crystal; case; functional; remark; fraction of the a-axis ionic permittivity due to the soft mode; ratio of the soft-mode dielectric strength to the ionic permittivity along b; fraction of the c-axis ionic permittivity due to the soft mode
perovskite BaSnO3; stress-free, space group I4/mcm, pseudocubic axes a ≤ b ≤ c; PBEsol; "the same calculation in r2SCAN+rVV10 missed its lab check; its symmetry isn't settled; the gap is narrow, which makes responses unsure"; 0.38; 0.38; 0.36